Formula; Space group; Case; Theory; Result
cubic rhodium indium selenide Rh₄InSe₈; F-43m, no. 216; -; r2SCAN meta-GGA; E_f -0.53 eV atom⁻¹
HgGaAlS3Se; P1; Sb substituting for Hg, 1 in 5; DSH; "computed energy gap between occupied and unoccupied states 1.401 eV; M_tot per cell 1 Bohr magnetons; largest single-site spin moment (m_max) 0.320 Bohr magnetons"